We ran r2SCAN with HSE06 band edges on a Mg$_{\mathrm{Si}}$ center in zincblende Ge$_{0.5}$Si$_{0.5}$ (No. 216) (remark: a charge may not be stable) and found that its highest stable charge is 0.00 e.
We ran r2SCAN-D4/SMD//B3LYP-D4 on the aqueous cleavage of the Al-O bond of Al(OH)F(H2O)-OAl(OH)2(H2O) (a cluster model of Al2O3) by F⁻ (3 further explicit waters, etchant at 1 mol/L, a path on which the metal first binds the new group) (remark: this method missed its lab check; the change with temperature is unreliable; the metal has fewer neighbors than in many solids, so may react far more easily than its film; the metal may hold too few waters; ωB97M-V's barriers on metals are below measured ones; forms with a further bridge, which can be much lower, were left out) and found that its log10 of the Eyring rate per bond in s⁻¹ (80 °C, 1 mol/L of etchant) is 8.9.
We ran HSE06 on F on N's site in wurtzite GaN (P63mc) (charge +1, spin 1/2, about Cs symmetry, nucleus: N with 4 Ga at 1.90 to 1.98 Å, 3.29 Å from the atom with the most spin) (remark: this charge is never the stable one) and found that its isotropic ¹⁴N hyperfine coupling a is 5.28 MHz, its axial ¹⁴N hyperfine coupling b (A∥ = a + 2b) is 0.62 MHz, its quadrupole coupling eQVzz/h of ¹⁴N is 0.46 MHz, its field-gradient asymmetry η is 0.78, its net spin on the atom (in its Voronoi cell) is 0.015 electrons and its net s spin on the atom (in its PAW sphere) is 0.002 electrons.
We ran transition-state theory on optB88-vdW//r2SCAN+rVV10 on the reaction HfCl4 → HfCl3* + Cl* at a full inhibitor layer of acetylacetone (enol) (bound by Hacac + OH* → C5H7O2* + H2O; 2.5 per nm²) on amorphous RuO$_{2}$ film on Ru(0001) bearing 3.8 OH/nm² (model of the native oxide on Ru) (1.57 nm² supercell, gas pressure 10 Pa) (remark: not checked against measurements; its electronic state is in doubt; one patch of a glass that a learned potential made; the product can fall back, so it assumes a further step that takes 1 s; with estimated vibrations) and found that its log10 of the net rate per site in s⁻¹, ignoring competing reactions (150 °C) is -1.2, its log10 of the net rate per site in s⁻¹, ignoring competing reactions (250 °C) is -1.0 and its log10 of the net rate per site in s⁻¹, ignoring competing reactions (350 °C) is -2.0.
We ran r2SCAN on H_i defect in amorphous In-Ga-Zn oxide, cation ratio In:Ga:Zn = 3:2:1 (site-averaged value) (remark: a learned potential made the glass; not checked against measurements; leaves out levels buried in the valence band, so may be too shallow; some of its traps are shallow in r2SCAN, and may ionise in a larger cell) and found that its filled Kohn-Sham defect level relative to the conduction band minimum (charge -1, as a hydroxyl beside two trapped electrons) is -0.19 eV.
We ran HSE06 on Ni on Si's site in Si2ON2 (Cmc21) (remark: this method missed its lab check) and found that its highest stable charge is 1 e and its lowest stable charge is -2 e.
We ran PBEsol on F on O's site in a stack of amorphous HfO2 between Pt(111) electrodes (2.7 Å from the electrode's outer plane at interface 1, at a site bonded to 2 Hf + 1 Pt, 9.9×10¹³ per cm²) (remark: one site in one model) and found that its number of Bader electrons that the electrode gains from the defect is 0.41 and its Bader charge of the F atom is -0.77 e.
When a pair of neutral H and As atoms in vacuum (lowest electronic state found, classical scattering, repulsive part of the potential, vs. center-of-mass energy) is calculated with scalar-relativistic r2SCAN (remark: not checked against measurements), the momentum-transfer cross section (at 100 eV) is 0.883 Å², the momentum-transfer cross section (at 300 eV) is 0.382 Å², the momentum-transfer cross section (at 1000 eV) is 0.135 Å² and the momentum-transfer cross section (at 3000 eV) is 0.0427 Å².